[PBEsol] MgZnSiO4 (Imma): elastic-constant Debye temperature T_D = 709.5 K
[r2SCAN] hexagonal scandium monophosphide (P6₃/mmc): basal-plane resistivity due to electron-phonon scattering at 300 K = 23.35 uOhm cm, phonon contribution to the c-axis resistivity at 300 K = 32.54 uOhm cm, EPC constant λ = 0.114, 300 K electron mean free path = 24.02 nm
[r2SCAN] rhombohedral Ag2 Ba1 Rh1 (R3̄m): enthalpy of formation = -0.1 eV per atom
[AM05] trigonal C1 Cr2 N2 Ti1 (P3m1): electronic density of states near the Fermi level (within about 0.2 eV) = 0.560 states/eV per atom, largest atomic spin magnetic moment = 0.000 μB